DFT results

formula, space group, case, method, formation energy E_f [eV]
Sn2Ge5, P1, "neutral vacant tin site (site 2 of 4), Sn-rich case, periodic cell with 28 atoms", r²SCAN, 2.62